Calculated properties

At the r2SCAN level, a (100)-oriented surface of K2CuVSe4 (Fddd) (4.2 Å thick film) shows a largest on-site spin moment of 2.461 μ_B.
At the HSE06 level, a (100)-oriented surface of Cs2IrFCl5 (I4mm) (10.7 Å thick film) shows a largest on-site spin moment of 0.591 μ_B.
At the r2SCAN level, an yttrium-for-tungsten substitution (site 2 of 2) in gamma-tungsten(VI) oxide (on 1 of 8 sublattice sites) shows a largest on-site spin moment of 0.663 μ_B.
At the PBEsol+U level, UV2O6 (P-31m) shows a largest on-site spin moment of 1.416 μ_B.
According to r2SCAN+SOC, a (10-10)-oriented surface of KCrS2 (potassium chromium disulfide) (P-3m1) (12.4 Å thick film) has a largest on-site spin moment of 3.093 μ_B and a highest atom-resolved orbital moment m_L in absolute value of 0.019 μ_B.
According to PBEsol, the neutral hydrogen interstitial in Fe3Co7Pd2 (Pmmm) (36-atom simulation cell) (remark: doubtful: two programs disagree under PBEsol) has a largest on-site spin moment of 2.754 μ_B.
According to r2SCAN, W substituting for Mg (6-fold site) in Mg3Nb6O11 (P-3m1) (1 in 6) (remark: doubtful) has a largest on-site spin moment of 1.064 μ_B.
According to LDA, Na2CdMnCl6 (R3) has a largest on-site spin moment of 4.280 μ_B.
At the HSE06 level, a (001)-oriented surface of PaCl4 (protactinium tetrachloride) (I4_1/amd) (13.1 Å thick film) shows a largest on-site spin moment of 0.913 μ_B.
At the HSE03 level, a (11-20)-oriented surface of NiGeO3 (R-3) (7.4 Å thick film) shows a largest on-site spin moment of 1.743 μ_B.
At the TASK level, P substituting for O (6-fold site) in A-type Y2O3 (P-3m1) (1 in 18) (remark: doubtful: differences from other cells or methods may come from unequal k-meshes, smearings or other settings) shows a largest on-site spin moment of 0.363 μ_B.
According to PBEsol, a fluorine-for-oxygen substitution in Sr2ScRuO6 (R-3) (on 1 of 18 sublattice sites) (remark: not the ground state) has a largest on-site spin moment of 1.489 μ_B.
At the r2SCAN level, a molybdenum-for-calcium substitution in Ca4Al6O13 (tetracalcium trialuminate) (I-43m) (on 1 of 8 sublattice sites) (remark: doubtful) shows a largest on-site spin moment of 0.885 μ_B.
According to optB88-vdW, an oxygen-for-fluorine substitution in NiRhF6 (R-3) (dopant: O, 16.7%) has a largest on-site spin moment of 1.475 μ_B.
According to LDA, a silicon-for-lithium substitution (site 3 of 3) in Li7TaO6 (R3) (dopant: Si, 3.57%) (remark: doubtful: differences from other cells or methods may come from unequal k-meshes, smearings or other settings) has a largest on-site spin moment of 0.537 μ_B.
At the r2SCAN level, the neutral hydrogen interstitial in RaSr2F6 (I4/mmm) (36-atom simulation cell) (remark: doubtful) shows a largest on-site spin moment of 0.834 μ_B.